PBEsol+SOC predicts that CSe₂ in Cmce (at p = 3 GPa) has a computed band-gap energy of 1.1 eV.
PBEsol predicts that SmYCo in Immm (remark: doubtful) has an a-axis lattice constant of 3.676 Å, a b lattice parameter of 6.825 Å, a c-axis length of 11.68 Å, a ρ_calc of 6.762 g/cm³, a nearest-neighbor distance averaged over all atoms of 2.602 Å and a shortest center-to-vertex distance in the Y coordination polyhedron of 2.754 Å.
PBEsol predicts that K₂InGaTe₄ in C2 (remark: doubtful: the cells may differ in a second way, such as a distortion that only some of them made, so their differences needn't come from the stated change) has an energy relative to the I-4 ordering with 100% unlike pairs of -5.028 meV per atom.
PBEsol gives ε-TaN in P-62m (ε_[1-100] = +3%, uniaxial) an E_strained − E_unstrained of 13.39 meV per atom and a uniaxial stress σ (positive in tension) of 12.71 GPa.
PET-OMat-S (machine-learned potential) gives Mg₂ZrAu in I4/mmm a stiffness matrix element C44 of 38.53 GPa, a Poisson's ratio (Voigt–Reuss–Hill average) of 0.327, a polycrystalline longitudinal sound velocity of 4.131 km/s, a polycrystalline shear wave velocity of 2.095 km/s and a θD from elastic constants of 256.3 K.
r2SCAN+rVV10 predicts that Li₂ThBi₂ in P-3m1 (at p = 3 GPa) has a cell volume per atom of 27 A^3/atom.
SevenNet-l3i5 (machine-learned potential) predicts that Rh₂AgGe in Pm-3m has a ΔEf of -0.2 eV/atom.
PBEsol predicts that PbGe₉ in I-4m2 has a cell volume per atom of 24 A^3/atom.
BLYP predicts that Heusler MnCo₂Sn has a net spin moment of 1.3 μ_B/atom. Experimentally, MnCo2Sn (Fm-3m) has a saturation moment per atom of 1.27 μB.
r²SCAN predicts that SrAg₄Zn in P-6m2 (+3% biaxial strain in (0001), no Poisson relaxation) has a density of states N(E) averaged over approximately EF ± 0.2 eV of 0.415 states/eV per atom, an E_strained − E_unstrained of 15.70 meV per atom and an average in-plane stress (σxx + σyy)/2 (tensile > 0) of 3.633 GPa.
PBEsol predicts that NbSiC2 in Pmc21 has a computed band-gap energy of 0.0 eV.
r²SCAN predicts that VPdS₂ in P-6m2 has a K0 of 118 GPa.
HSE06 gives YFeIn in C2/m (at p = 6 GPa) (remark: doubtful: it relaxed to a cell whose proportions differ from the given one's by over 8%) a density of states N(E) averaged over approximately EF ± 0.2 eV of 0.406 states/eV per atom, a spin polarization around the Fermi energy of 3.02 % and a largest single-site spin moment (m_max) of 2.841 Bohr magnetons.
r2SCAN-L gives CuGaBr₄ in I-4 (remark: doubtful: it relaxed to a cell whose proportions differ from the given one's by over 8%) a conduction-band effective mass of 0.45 mₑ.
PBEsol gives WPt₂Co in Cmcm (at p = 2 GPa) a cell volume per atom of 14 A^3/atom.
LDA predicts that NiO in I4/mmm (spin spiral, turn angle 120°) has a net spin moment of 0.0 μ_B/atom.